{"formula": "YICl", "sg": "C2/m", "xc": "r2SCAN+rVV10 shifted to the HSE06 gap", "n(0)": 2.50, "high-frequency relative permittivity": 6.27, "refractive index at 589 nm": 2.41, "optical birefringence (λ → ∞)": 0.720, "birefringence Δn at 589 nm": 2.227, "absorption threshold for vertical transitions at α = 1 μm⁻¹ [eV]": 1.35}
{"formula": "K2Sc2SnSe6", "sg": "C2/m", "xc": "r2SCAN+rVV10", "formation energy [eV atom⁻¹]": -1.48}